Simulation summary

Crystal & Symmetry & Case & Theory & Result \\
\hline
CaBr2 & I41/amd & - & r2SCAN+rVV10 & magnetic moment 0.00 μB per atom \\
SnTi2SrO6 & R3m & - & hybrid DFT (HSE06) & computed band gap 2.57 eV \\
BaBi2F8 & P1 & - & DFT-PBE & density 6.68 g/cm³; energy above competing phases 26 meV/atom; cohesive energy 4.29 eV/atom \\
Hg2SO4 & P2/c & - & DFT (r2SCAN) & computed least direct gap 3.22 eV \\
Ag5Ba & P6/mmm & - & DFT (r2SCAN) & formation energy -0.16 eV per atom \\
In2Tl4Rh3 & I4/mcm & - & DFT (r2SCAN) & magnetic moment 0.00 μB per atom \\
ScCuEuTe3 & Cmcm & - & hybrid DFT (HSE06) & computed band gap 0.76 eV \\
LuSBr & Pmmn & - & hybrid DFT (HSE06) & computed band gap 3.80 eV \\
Lu3PS3 & Pmmm & - & hybrid DFT (HSE06) & computed least direct gap 0.90 eV \\
PbSb2Te4 & R-3m & - & r2SCAN+rVV10 & volume 33.2 Å³ per atom \\
Au2Lu5Na3O10 & R-3m & gap: HSE06, wavelength: 589, thickness: 500 & r2SCAN with independent particles and HSE06's gap & electronic permittivity by independent particles 4.36 \\
FeGd2I2 & R-3m & - & r2SCAN+rVV10 & volume 31.2 Å³ per atom \\
AlZrFe2 & Fm-3m & - & DFT-PBE & density 6.89 g/cm³; energy above competing phases 73 meV/atom; cohesive energy 5.18 eV/atom; states at Fermi level 1.06 per eV per atom \\
Ni3CoMg2 & P63/mmc & spin polarisation off & DFT (r2SCAN) & formation energy -0.04 eV per atom \\
MnPO4·H2O & C2/c & - & r2SCAN+U & density 3.13 g/cm³; energy above competing phases -45 meV/atom \\
PdAu2Zn2 & I4/mmm & no spin & DFT (r2SCAN) & volume 15.3 Å³ per atom \\